Calculated properties

Crystal	Space group	Case	Method	Work function [eV]
vanadium gallium carbide (V$_8$GaC$_4$)	C2/m, No. 12	(20$\bar{3}$) surface	r²SCAN	4.1
HgSnGeAs2	Imma	(013) surface	r2SCAN+rVV10	4.5
thallium zirconium oxide (TlZr$_2$O$_2$)	I4/mmm, No. 139	(101) surface	r²SCAN	3.7
(102)-oriented B2 Fe4 Si1 W1 surface	I4/mcm, No. 140	-	r²SCAN	4.5